Compound & Space group & Case & Theory & Remark & Result \\
\hline
Pt2Ni12Ge7 & P-6 & In dopant on a Ge site (In_Ge) (site 1 of 3), 1/14 substitution & r²SCAN & - & D(E) averaged from about 0.4 eV below to about 0.4 eV above EF 0.486 states/eV per atom \\
Sc4Pt3Ag & R-3m & - & r²SCAN & - & D(E) averaged from about 0.4 eV below to about 0.4 eV above EF 0.629 states/eV per atom \\
Ba2ScTiO6 & Fm-3m & neutral O vacancy, 30-atom cell & HSE & - & D(E) averaged from about 0.4 eV below to about 0.4 eV above EF 0.207 states/eV per atom; electron spin polarization in an energy window around EF -55.92 %; net magnetic moment of the simulation cell (spin only) 1 μ_B; largest single-site spin moment (m_max) 0.141 μ_B \\
C14 YbOs2 & - & neutral missing Os atom (v_Os) (6-fold site), 36 atoms/cell & r²SCAN & doubtful & D(E) averaged from about 0.4 eV below to about 0.4 eV above EF 3.070 states/eV per atom \\
RhCo5Ni2 & Pmmn & neutral Co-on-Ni antisite, 32-atom cell & GGA-PBEsol & - & D(E) averaged from about 0.4 eV below to about 0.4 eV above EF 1.000 states/eV per atom; electron spin polarization in an energy window around EF -38.70 %; net magnetic moment of the simulation cell (spin only) 43.01 μ_B; largest single-site spin moment (m_max) 1.780 μ_B \\
RhPt2B & Pmmn & neutral Rh vacancy, 32-atom cell & r²SCAN & - & D(E) averaged from about 0.4 eV below to about 0.4 eV above EF 0.634 states/eV per atom \\
Mg3VRh4 & P4/mmm & - & r2SCAN+D3(BJ)-ATM & - & D(E) averaged from about 0.4 eV below to about 0.4 eV above EF 0.607 states/eV per atom; electron spin polarization in an energy window around EF 29.24 %; largest single-site spin moment (m_max) 0.646 μ_B \\
ζ′-Au5Sn & - & Y dopant on an Au site (Y_Au) (next to 10 Au and 2 Sn), 1/20 substitution & AM05 & - & D(E) averaged from about 0.4 eV below to about 0.4 eV above EF 0.320 states/eV per atom \\
TiMoPd6 & Pmm2 & - & r2SCAN+SOC & - & D(E) averaged from about 0.4 eV below to about 0.4 eV above EF 0.638 states/eV per atom \\
ordered TaWS3.5Te0.5 & P3m1 & - & r2SCAN+D3(BJ)-ATM+SOC & - & D(E) averaged from about 0.4 eV below to about 0.4 eV above EF 0.340 states/eV per atom \\
paramontroseite VO2 & Pnma & Fe dopant on a vanadium site (Fe_V), 1/8 substitution & TM & - & D(E) averaged from about 0.4 eV below to about 0.4 eV above EF 0.400 states/eV per atom; electron spin polarization in an energy window around EF 86.47 %; net magnetic moment of the simulation cell (spin only) 7 μ_B; largest single-site spin moment (m_max) 1.313 μ_B \\
Sc2IrNi3 & R-3m & - & LDA (VWN) & - & D(E) averaged from about 0.4 eV below to about 0.4 eV above EF 0.900 states/eV per atom \\